First-principles data

Calculations on In2GaAlN4 [P3m1] (P3m1 ordering, 20% unlike pairs) with LDA (remark: doubtful: it includes the strain energy of another functional's geometry) yield a total energy with respect to the P3m1 configuration with 40% unlike-atom pairs of 1.025 meV per atom.
Calculations on LaSb5O12 [R-3m] with HSEsol yield a computed electronic band gap of 4.40 eV.
With MACE-MPA-0 (machine-learned potential), we obtain for B2 HfRu [Pm-3m] (-1% equibiaxial strain in (110)) a lowest zone-centre optic mode frequency (negative when imaginary) of 144.8 1/cm.
With SevenNet-l3i5 (machine-learned potential), we obtain for θ-aluminum oxide [C2/m] (-4.5% equibiaxial strain in (001)) a strain energy Es of 42.53 meV per atom and an average in-plane stress (tensile positive) of -13.88 GPa.